Ba3As2 in P-3m1, trigonal; DD-RSH-CAM; calculated electronic band gap: 0.97 eV